Ta₂VCo₃ (#194); r2SCAN; enthalpy of formation -0.19 eV atom⁻¹
TaMo2Si3C6 (P3m1); MACE-MPA-0 (machine-learned potential); enthalpy of formation 0.03 eV atom⁻¹
Eu₂Ni₅Zn₅ (#47); PBE+U; enthalpy of formation -0.25 eV atom⁻¹
ScZr₄TiPb₄ (#83); PBEsol; enthalpy of formation -0.21 eV atom⁻¹
TiCoCuIr (#216); LDA; enthalpy of formation -0.17 eV atom⁻¹
GeC₂N₂Se₂ (#2); rev-vdW-DF2; enthalpy of formation 0.32 eV atom⁻¹
Y₂Ni₅Si₂ (#123); PBEsol; enthalpy of formation -0.62 eV atom⁻¹
InTe₂ (#12); vdW-DF2 (remark: doubtful: this method may have relaxed the cell to another structure than the given one); enthalpy of formation -0.17 eV atom⁻¹
YCu3Al2 (Cmmm); PBEsol; enthalpy of formation -0.42 eV atom⁻¹
NaMg₅ (#191); HSE06; enthalpy of formation 0.11 eV atom⁻¹
Li₂SiSe₃ (#9); PET-OMat-S+D3(BJ) (machine-learned potential); enthalpy of formation -0.88 eV atom⁻¹
MgMoN₂ (#166); HSE06; enthalpy of formation -0.62 eV atom⁻¹